formula; symmetry; system; method; remark; defect formation energy [eV]
RbAg3CdC6N6; P312; neutral Cd-on-Ag antisite, 34-atom cell, from the pure elements; PBEsol; -; 0.74
tetragonal Ba₅Bi₂O₂; P4/mmm; Hᵢ (q = 0) center, 36-atom supercell, referenced to the pure elements; r2SCAN; doubtful; 0.43
trigonal Nb₂W₂S₇Te; P3m1; S_W (q = 0) center (site 2 of 2), 36-atom supercell, referenced to the pure elements; HSE06+D3(BJ); doubtful: it includes the strain energy of another functional's geometry; 4.86
tetragonal Y₂Ir₃NiAl₄; P4̄m2; Ni_Y (q = 0) center, 30-atom supercell, referenced to the pure elements; HSE06; doubtful: it includes the strain energy of another functional's geometry; 3.88
triclinic In₄Ga₂As₃Sb₃; P1; Ga_Sb (q = 0) center (next to 1 Ga and 3 In), 36-atom supercell, referenced to the pure elements; HSE06; doubtful: it includes the strain energy of another functional's geometry; 1.63
trigonal HfZr₂S₆; P3̄m1; V_S (q = 0) center (next to 3 Hf, 3 S and 1 Zr), 36-atom supercell, referenced to the pure elements; PET-OMAD-S+D3(BJ) (machine-learned potential); -; 0.48
monoclinic Na₃InP₂O₈; C2/m; Heᵢ (q = 0) center, 42-atom supercell, referenced to the pure elements; OFR2; doubtful: it includes the strain energy of another functional's geometry; 0.61
tetragonal Ca₂Pt₃NiSi₄; P4̄m2; V_Pt (q = 0) center (4-fold site), 30-atom supercell, referenced to the pure elements; r2SCAN; -; 2.65
rhombohedral In₆GaPAs₆; R3m; Oᵢ (q = 0) center, 42-atom supercell, referenced to the pure elements; r2SCAN+D3(BJ); doubtful: it includes the strain energy of another functional's geometry; -0.87
tetragonal TiRuIrSn; I4̄m2; Ru_Ti (q = 0) center, 32-atom supercell, referenced to the pure elements; AM05; doubtful: it includes the strain energy of another functional's geometry; 2.67
Hf5NbN6; P-6m2; neutral Nb vacancy, 48-atom cell, from the pure elements; MS-PBEl; doubtful: it includes the strain energy of another functional's geometry; 2.77
HfPd14Ag; P4/mmm; neutral Pd vacancy (site 1 of 5), 32-atom cell, from the pure elements; optB86b-vdW; doubtful: it includes the strain energy of another functional's geometry; 1.73
hexagonal VNi₇; P6̄m2; v_Ni (q = 0) center (site 2 of 3), 24-atom host supercell, Ni-rich regime; PBEsol; -; 1.70
SrCa2Pt; Pnma; neutral Sr vacancy, 32-atom cell, from the pure elements; r2SCAN; doubtful; 1.60
CdHg3Zn4Te8; Pmm2; neutral Te vacancy (next to 1 Cd, 2 Hg and 1 Zn), 32-atom cell, from the pure elements; PET-OMAD-S (machine-learned potential); -; 1.76
monoclinic In₃GaSe₂S₂; Cm; Sᵢ (q = 0) center, 24-atom supercell, referenced to the pure elements; rVV10; -; 0.95
monoclinic NbVMo₈Si₆; C2; v_Si (q = 0) center (next to 8 Mo and 2 Si), 32-atom supercell, referenced to the pure elements; r2SCAN+SOC; doubtful: it includes the strain energy of another functional's geometry; 2.38
monoclinic ordered Sc₀.₅Al₀.₅N; P2/m; Hᵢ (q = 0) center, 24-atom supercell, referenced to the pure elements; r2SCAN+D3(BJ)-ATM; doubtful: it includes the strain energy of another functional's geometry; 2.14
La4Ag2O; I4/mmm; neutral La-on-Ag antisite, 35-atom cell, from the pure elements; PET-MAD-S 1.6 (machine-learned potential); -; 1.32
In3Ga2N5; Imm2; neutral In-on-Ga antisite, 30-atom cell, from the pure elements; r2SCAN+D4; -; 1.16
monoclinic Pt₄S₂Se₃Te₃; Pm; Se_Te (q = 0) center (site 3 of 3), 24-atom supercell, referenced to the pure elements; LDA; doubtful: it includes the strain energy of another functional's geometry; 0.04
tetragonal La₂Ni₄AgP₃; P4̄m2; V_Ni (q = 0) center (site 1 of 3), 30-atom supercell, referenced to the pure elements; HSE06; doubtful: it includes the strain energy of another functional's geometry; 0.77
rhombohedral Zr₃C₂; R3̄m; Hᵢ (q = 0) center, 35-atom host supercell, C-rich regime; PET-OMAD-S (machine-learned potential); -; -0.98
tetragonal La₂TiIr₄P₃; P4̄m2; Arᵢ (q = 0) center, 30-atom supercell, referenced to the pure elements; r2SCAN; -; 9.05